First-principles data

reduced-density amorphous InGaZnO₄ (ρ = 4.75 g cm⁻³), O atom (bonded to 3 In and 1 Zn; 2.90 Å from the defect) at an O vacancy (charge 0; the missing O was bonded to 2 In and 1 Ga; nearest metals In at 1.5 Å, Ga at 1.9 Å, Zn at 3.0 Å, In at 3.1 Å and Ga at 3.4 Å)
functional: HSE06 on r²SCAN geometries
remark: such values missed their lab check; a learned potential made the glass; includes a lasting rearrangement of the glass; the sign means little, as η is near 1
nuclear quadrupole coupling constant C_Q of ¹⁷O: 2.51 MHz

amorphous In-Ga-Zn oxide (In:Ga:Zn = 1:2:1), O atom (bonded to 1 In, 1 Ga and 1 Zn; 1.55 Å from the defect) at interstitial H (charge -1; as a hydroxyl; nearest metals Ga at 2.3 Å, In at 2.4 Å, Ga at 2.6 Å, Zn at 2.6 Å and In at 2.6 Å)
functional: HSE06 on r²SCAN geometries
remark: such values missed their lab check; a learned potential made the glass; metals trap two of the electrons, and in HSE06 such forms are almost never as stable as charge +1; includes a lasting rearrangement of the glass
nuclear quadrupole coupling constant C_Q of ¹⁷O: 4.49 MHz